Calculated properties

Al-substituted rutile TiO<sub>2</sub> with interstitial hydrogen (8-f.u. supercell, 1 Al_Ti, 1 H_i), most stable candidate in the search, (101) layer of P1 symmetry locked in plane to the SnO<sub>2</sub> lattice, rutile prototype axes | PBEsol on r²SCAN+rVV10 geometries (remark: this method missed its lab check; for one orientation of the dopants) | a-axis high-frequency permittivity ε<sub>∞</sub> 5.81 | b-axis optical permittivity 5.73 | clamped-ion dielectric constant in the c direction 7.20
α-quartz SiO2 (space group P3221), Se on O's site, net spin 1 μB at charge +1 and 0 μB at charge 0 | HISS (remark: such barriers missed their lab check, and real ones can be far lower) | classical hole trapping barrier from configuration-coordinate potential energy curves, defect charge 0 before capture 0.76 eV | Marcus activation energy for hole capture by the defect in charge state 0 0.68 eV